{"formula": "MnFe9CoPt", "sg": "P4mm", "case": "Ag substituting for Fe (site 2 of 6), 1 in 18", "xc": "MACE-MPA-0 (machine-learned potential)", "substitution energy [eV]": 1.5}
{"formula": "InCrO2", "sg": "R-3m, No. 166", "case": "Hg_In, site fraction 1/7", "xc": "DFT (r2SCAN)", "remark": "doubtful: it includes the strain energy of another functional's geometry", "substitution energy [eV]": 1.0}
{"formula": "BaSc2Te4", "sg": "Cmcm, No. 63", "case": "Pb_Sc, site fraction 1/8", "xc": "r2SCAN+rVV10", "substitution energy [eV]": 3.3}
{"formula": "TiAu2Cu", "sg": "P4/mmm, No. 123", "case": "Hg_Au, site fraction 1/16", "xc": "PET-OMat-S (machine-learned potential)", "substitution energy [eV]": 0.7}
{"formula": "MgV4AlC2", "sg": "P-6m2, No. 187", "case": "Ge_Al, site fraction 1/4", "xc": "PET-MAD-S 1.6 (machine-learned potential)", "substitution energy [eV]": 0.1}
{"formula": "HfZr2MoN4", "sg": "P3m1, No. 156", "case": "P_N (next to 3 Hf and 3 Mo), site fraction 1/16", "xc": "DFT (r2SCAN)", "remark": "doubtful: two programs disagree under PBEsol", "substitution energy [eV]": 1.5}
{"formula": "Rb2Cu2HfTe4", "sg": "C222, No. 21", "case": "Bi_Te, site fraction 1/16", "xc": "hybrid DFT (HSE06)", "substitution energy [eV]": 2.1}
{"formula": "Ta2NbAl9", "sg": "I4/mmm, No. 139", "case": "Pb_Al (site 4 of 4), site fraction 1/36", "xc": "DFT (r2SCAN)", "substitution energy [eV]": 2.5}
{"formula": "YFeCo3B", "sg": "P6/mmm", "case": "Al substituting for B, 1 in 6", "xc": "PET-OMat-S (machine-learned potential)", "substitution energy [eV]": 1.4}
{"formula": "Mg2Pd3Sn2", "sg": "R3m, No. 160", "case": "Ag_Pd (site 2 of 3), site fraction 1/12", "xc": "SG4", "remark": "doubtful: it includes the strain energy of another functional's geometry", "substitution energy [eV]": 1.3}
{"formula": "cubic inverse perovskite Ca3GeO", "case": "Cl_Ge, site fraction 1/8", "xc": "DFT-PBEsol", "remark": "doubtful: it includes the strain energy of another functional's geometry", "substitution energy [eV]": 0.7}
{"formula": "ZrV2O7", "sg": "Pa-3", "case": "Pd substituting for Zr, 1 in 4", "xc": "DFT (r2SCAN)", "substitution energy [eV]": 11.2}